Simulation summary

Calculations on the decomposition of chemisorbed or physisorbed Ti(NH$_{3}$)Cl to surface-bound Ti(NH$_{3}$) and Cl on N/Ti-terminated TiN(100) with rev-vdW-DF2 (remark: this method missed its lab check; the top lies below the separated reactants or products) yield a forward activation barrier from the adsorbed reactant of 0.86 eV.

With harmonic transition-state theory on RPBE//rev-vdW-DF2, we obtain for *C$_{2}$H$_{5}$ + *O → *CH$_{3}$CH + *OH on Ru(0001) a log10(k$_{f}$/s⁻¹) at 200 °C, per site at unit coverages of -0.2, a log10(k$_{f}$/s⁻¹) at 300 °C, per site at unit coverages of 2.1, a log10(k$_{f}$/s⁻¹) at 400 °C, per site at unit coverages of 3.8 and a log10(k$_{rev}$/s⁻¹) at 300 °C, per site at unit coverages of 3.7.

With r2SCAN+rVV10, we obtain for the etch step (*O)3Si(OH) + HCl(g) → (*O)3SiCl + H2O(g) (HCl replacing OH) on amorphous SiO$_{2}$ with a surface OH concentration of 4.1 × 10¹⁴ cm⁻² (at one SiO₄ unit with initial-state Si–O distances of 1.59, 1.61, 1.64 and 1.65 Å, lateral cell area 1.45 nm²) (remark: one patch of a glass that a learned potential made; one site of one small amorphous model; the surface is metastable, as it has a lower form) a bond distance of the new Si–Cl bond in the final state of 2.02 angstrom.

Calculations on platinum at an interstitial site ($\mathrm{Pt_{i}}$) in 4H-silicon carbide (N↑ − N↓ equivalent to 0 μB at q = 0 and 1 μB at q = -1) with DFT-r2SCAN (remark: from an extrapolated curve; such values missed their lab check) yield a Franck–Condon shift d$_{FC}$ in charge state -1, from the geometry of charge state 0 of 0.63 eV and a S$_{HR}$ in charge state -1, from the geometry of charge state 0 of 20.

Calculations on an ordered monolayer of the phosphonic acid C10H6F17O3P (R-PO(OH)2 → RPO3H* + H*, R = 1H,1H,2H,2H-perfluorodecyl, H* on a surface anion) on clean monoclinic HfO$_{2}$($\bar{1}$11) (molecules packed at 3.44 per nm², 3 to a cell) with optB88-vdW on rev-vdW-DF2 geometries (remark: this kind of calculation missed its lab check; such changes were mostly too negative) yield a work function shift relative to the uncoated surface, from the vacuum potential step in the absence of band bending of 0.46 eV.

Calculations on an O atom (bonded to 4 In at 2.11 to 2.33 Å) in amorphous In-Ga-Zn-O (In:Ga:Zn = 10:1:1) (undefected host, quenched structure no. 1) with LAK on r2SCAN geometries (remark: such values missed their lab check; a learned potential made the glass; the sign means little, as η is near 1) yield a ¹⁷O quadrupole coupling constant (C_Q) of 2.10 MHz.

Calculations on W-substituted orthorhombic Pca2_1 HfO$_{2}$ (W on 12.5% of cation sites) compensated by vacancies on 6.25% of cation sites (zero external stress, one special quasi-random Hf$_{26}$W$_{4}$O$_{64}$ cell, domain-wall-free switching with interchange of the spacer and polar layers) with r2SCAN+rVV10 yield a mean distance moved by the anions relative to the cations of 0.480 angstrom and an average dynamical charge per anion along the switching path of -1.86 e.

Calculations on an isolated neutral Li–Cl atom pair (lowest state found, a positive value means Cl is the positive end of the dipole) with scalar-relativistic r2SCAN yield an electric dipole moment at an internuclear distance of 0.6 Å of 0.82 D, an electric dipole moment at an internuclear distance of 0.7 Å of 0.63 D, an electric dipole moment at an internuclear distance of 0.8 Å of -0.33 D, an electric dipole moment at an internuclear distance of 0.9 Å of -2.44 D, an electric dipole moment at an internuclear distance of 1 Å of -4.02 D and an electric dipole moment at an internuclear distance of 1.1 Å of -4.13 D.

Calculations on N occupying the oxygen site in a-InGaZnO$_{4}$ (O site, d(Ga–O) = 1.85, 1.86 Å and d(Zn–O) = 2.11 Å in the defect-free cell) with DFT-HSE06 (remark: a learned potential made the glass; not checked against measurements, and a related check on crystals missed; a single hole may be bound too weakly; one site in one model; includes a lasting rearrangement of the glass) yield an effective electron–electron correlation energy U of -0.20 eV.

Calculations on LiAu$_{3}$ (space group Pm$\bar{3}$m) (relaxed using the r2SCAN functional) with r2SCAN + Boltzmann transport with a constant mean free path (remark: not checked against measurements) yield a [ρ(B) − ρ(0)]/ρ(0) (orbital, B ⊥ J, mean of three axes, Bλ = 100 T nm) of 2.7 %, a [ρ(B) − ρ(0)]/ρ(0) (orbital, B ⊥ J, mean of three axes, Bλ = 1000 T nm) of 56 %, an orbital contribution to the longitudinal magnetoresistance at Bλ = 100 T nm, averaged over x, y and z of 0.65 % and an orbital contribution to the longitudinal magnetoresistance at Bλ = 1000 T nm, averaged over x, y and z of 15 %.

With r2SCAN + Boltzmann transport with a constant relaxation time, we obtain for monoclinic LaPt$_{2}$Ge$_{2}$ (space group P2$_{1}$/c) (r2SCAN-relaxed structure, b < c < a) (remark: this method missed its lab check on Hall coefficients for a constant mean free path; so anisotropic that a polycrystal's value can lie far from the mean) an orientationally averaged weak-field ordinary Hall coefficient at 295 K of 0.548 ×10⁻¹⁰ m³/C.

Calculations on the reaction Rh(CH2CHCHCH2)(Cp)* → Rh(CH2CHCHCH)(Cp)* + H* on Rh(111) with rev-vdW-DF2 (remark: DFT didn't follow the whole path) yield a r(C···H) of the scissile bond in the transition structure of 1.59 angstrom, a ν$_{imag}$ of the transition state (magnitude, slab frozen) of 795 cm^-1, a net Bader charge of the adsorbate at the transition state of -0.15 e and a ΔZPE‡ (forward) of -0.21 eV.

Calculations on heavily fluorine-doped β-Ga$_{2}$O$_{3}$ (C2/m) with dopants occupying 2.78% of the oxygen sites (1.6×10²¹ atoms/cm³) (dopants: neutral and periodic, site neighbors: 3 Ga (1 tetrahedral), lattice: undoped r2SCAN, site symmetry: m, SOC: off) with TASK on r2SCAN geometries (remark: not checked against measurements; another form is close in energy, and other methods may prefer it) yield a ratio of free-electron concentration to dopant concentration of 1.

With HISS, we obtain for an interstitial water molecule (undissociated or as an OH pair) in a-Ga$_{2}$O$_{3}$ (at a site beside a void where it rests at charge 0 as two hydroxyls, with O bonded to Ga at 1.90 Å, Ga at 1.92 Å, and O bonded to Ga at 1.87 Å, Ga at 2.25 Å, Fermi level at the conduction band minimum, against water vapour) (remark: a learned potential made the glass; not checked against measurements, and a related check on crystals missed; without dispersion; one site in one model) a formation energy in charge state 0 of -1.13 eV.

With PBE0-D3(BJ)//ωB97X-D3(BJ), we obtain for the gas-phase electron-impact dissociative ionization Ga(CF$_{3}$) + e⁻ → Ga⁺ + CF$_{3}$ + 2e⁻ (remark: not checked against measurements) a thermodynamic threshold energy at 0 K of 8.67 eV.

With DFT-r2SCAN, we obtain for europium-doped Hf$_{0.5}$Zr$_{0.5}$O$_{2}$, monoclinic P21/c polymorph, 18.8% cation-site substitution, 4.69% of O sites vacant as compensation (fully relaxed, single Hf$_{13}$Zr$_{13}$Eu$_{6}$O$_{61}$ SQS) an average low-frequency dielectric constant at constant strain of 18.6, a lowest principal low-frequency permittivity at constant strain, electronic plus ionic of 16.3, an intermediate principal value of the clamped static dielectric tensor of 19.3 and a largest principal static dielectric constant at fixed strain of 20.2.